{"compound": "CdCr2VO6", "space_group": "R3, no. 146", "system": "ordered R3 structure with 12% unlike-atom pairs", "method": "r²SCAN", "cell volume per atom [Å3/atom]": 10.4}